DFT results

## Mg4 O7 Zn3 (#160)
PET-OMat-S+D3(BJ) (machine-learned potential) results
atomic volume: 10 Å3/atom